DFT results

When interstitial Au in HfO2 [Pca21] is calculated with DD-RSH-CAM, the minimum Au–O interatomic distance in charge state +4 is 1.95 Å, the minimum Au–O interatomic distance in charge state +3 is 1.94 Å, the minimum Au–O interatomic distance in charge state +2 is 2.01 Å, the minimum Au–O interatomic distance in charge state +1 is 2.09 Å and the minimum Au–O interatomic distance in charge state -1 is 2.41 Å.